Computed values

* Mn3PtO6 [Cmmm]: r²SCAN+U formation enthalpy -1.66 eV atom⁻¹
* TlGa5Te8 [P2]: r²SCAN+rVV10 formation enthalpy -0.36 eV atom⁻¹
* Rb2YF5 [Pnma]: r2SCAN formation enthalpy -3.75 eV atom⁻¹
* Sm5Bi6 [P4/nmm], no spin: r²SCAN+rVV10 formation enthalpy -1.04 eV atom⁻¹